Q: What does DFT-HSE06 give for Li4ZrTiO6 (lithium zirconium titanium oxide) in C2 (remark: doubtful: it includes the strain energy of another functional's geometry)?
A: The E_mix (ref. Li2TiO3 and Li2ZrO3, both C2/c) is 5.863 meV/atom.